Calculated properties

DFT (PBE) predicts that Mg<sub>7</sub>SeTe<sub>6</sub> (space group R-3m, #166) (ε<sub>biax</sub> = +2.4% in the (0001) plane) has a hole mass (harmonic mean over directions) of 0.262 m_e, an energy relative to the unstrained cell of 8.760 meV/atom and a mean in-plane stress, positive in tension of 2.203 GPa.
non-SCC DFTB+LJ (tight binding) predicts that h-BN (space group P6<sub>3</sub>/mmc, #194) (uniaxially strained by +0.8% along [11-20]) (remark: doubtful) has a hole mass (harmonic mean over directions) of 0.963 m_e.
DFT-LDA gives CdSnO<sub>2</sub> (space group P4/nmm, #129) (under 1 GPa) a hole mass (harmonic mean over directions) of 0.830 m_e.
DFT (PBE) predicts that MgTiO<sub>3</sub> (space group R-3, #148) (fixed MnTiO<sub>3</sub> cell) (remark: doubtful) has a hole mass (harmonic mean over directions) of 2.456 m_e.
DFT (PBEsol) predicts that Sn<sub>2</sub>SiGeO<sub>8</sub> (space group Immm, #71) (ε<sub>biax</sub> = +1% in the (001) plane) has a hole mass (harmonic mean over directions) of 1.403 m_e.
LAK gives K<sub>2</sub>AuInCl<sub>6</sub> (space group Fm-3m, #225) (remark: doubtful) a hole mass (harmonic mean over directions) of 0.672 m_e.
DFT (PBEsol) predicts that Ga<sub>2</sub>ScAlN<sub>4</sub> (space group R3m, #160) has a hole mass (harmonic mean over directions) of 0.680 m_e.
rev-vdW-DF2+U predicts that BaSrZr<sub>2</sub>O<sub>6</sub> (space group Pmm2, #25) (remark: doubtful) has a hole mass (harmonic mean over directions) of 1.372 m_e.